Calculated properties

| compound | space group | case | theory | remark | net magnetic moment [μB/atom] | experimental value |
|---|---|---|---|---|---|---|
| Ni | Im-3m, No. 229 | - | r²SCAN+rVV10 | - | 0.6 | Ni (bcc, Im-3m): saturation moment per atom = 0.52 μB (film under 3.5 nm thick on GaAs(001)) |
| NbRuCo<sub>4</sub> | F-43m, No. 216 | - | DFT-PBEsol | - | 1.0 | - |
| HfTi<sub>2</sub>CrC<sub>4</sub> | C2/m, No. 12 | - | SOGGA | - | 0.2 | - |
| Co<sub>3</sub>Pt<sub>2</sub>Fe<sub>3</sub> | R-3m, No. 166 | - | DFT-PBEsol | - | 1.8 | - |
| Tl<sub>4</sub>MnSnF<sub>12</sub> | R-3m, No. 166 | ε<sub>biax</sub> = +1% in the (0001) plane, all other strains zero | DFT-r2SCAN | - | 0.2 | - |
| NiRuF<sub>6</sub> | P312, No. 149 | uniaxially strained by -3% along [1-100] | DFT-r2SCAN | - | 0.5 | - |
| Gd<sub>3</sub>SbO<sub>3</sub> | C2/m, No. 12 | 5 GPa | HISS | not the ground state | 3.0 | - |
| TiCo<sub>2</sub> | C2/m, No. 12 | - | DFT-PBEsol | doubtful | 0.0 | - |
| PuB<sub>2</sub>C | R-3m, No. 166 | - | DFT-PBEsol | - | 1.2 | - |
| RhAgP2O8 | C2/m | +2% biaxial strain in the (001) plane | DFT-r2SCAN | doubtful | 0.1 | - |
| GeTiSe3 | R-3 | at 1.5 GPa | rev-vdW-DF2 | - | 0.0 | - |
| Cr4Co2CAs | P-3m1 | on the lattice of Cr4Zn2CAs | DFT (LDA) | - | 0.0 | - |
| Fe4InGaN2 | P-6m2 | - | PBEsol+SOC | - | 0.4 | - |
| MnTa3B4 | Pmm2 | on the lattice of TiTa3B4 | DFT-PBEsol | - | 0.2 | - |
| Pt6Mn5Al | C2/m | - | DFT-r2SCAN | not the ground state | 1.8 | - |
| RuFeCo4 | Pmmm | on the lattice of RuFeIr4 | DFT-r2SCAN | - | 2.0 | - |
| WCoPt2 | P4/mmm | - | DFT (LDA) | not the ground state | 0.0 | - |
| FeCo<sub>4</sub>In<sub>5</sub> | P4/mmm, No. 123 | uniaxially strained by +1.6% along [110] | optPBE-vdW | - | 0.3 | - |
| CrGa | Fd-3m, No. 227 | - | DFT-PBEsol | - | 0.0 | - |
| FeCoAl | I4mm, No. 107 | in the FeCoGa lattice | BEEF-vdW | - | 1.2 | - |
| Sr<sub>2</sub>CaRuO<sub>6</sub> | I4/m, No. 87 | -2.4% isotropic strain within the (001) plane | HSE12s | - | 0.2 | - |
| FeNiSi | P6<sub>3</sub>/mmc, No. 194 | - | rev-vdW-DF2 | - | 0.5 | - |
| Mn2C | I4/mcm | - | PBEsol+SOC | - | 0.4 | - |
| CoSn | Pm-3m, No. 221 | - | DFT (LDA) | - | 0.3 | - |
| MnFe<sub>5</sub>CoNi | Immm, No. 71 | +3% isotropic strain within the (001) plane | DFT (LDA) | - | 2.0 | - |
| NiAu<sub>2</sub> | C2/m, No. 12 | 16 GPa | DFT-r2SCAN | - | 0.2 | - |
| Ru5Ni3 | Im-3m | - | MS-B86bl | - | 0.2 | - |
| NiPS<sub>3</sub> | C2/m, No. 12 | uniaxially strained by +1% along [100] | r²SCAN+rVV10 | - | 0.0 | - |
| cubic perovskite LaCoO<sub>3</sub> | - | - | HLE17 | doubtful | 0.3 | LaCoO3 (phase not stated): saturation moment per atom = 0.14 μB (film, 10 K, epitaxially strained on LSAT(111)) |
| Rb<sub>2</sub>AgHoF<sub>6</sub> | I4/m, No. 87 | in the Rb<sub>2</sub>NaHoF<sub>6</sub> lattice | CAM-B3LYP | - | 0.4 | - |
| Mo<sub>2</sub>PtCo<sub>5</sub> | Amm2, No. 38 | - | DFT-r2SCAN | - | 0.5 | - |
| ZrMn<sub>6</sub>Ge<sub>6</sub> | P6/mmm, No. 191 | parallel spin configuration | DFT-PBEsol | - | 0.9 | - |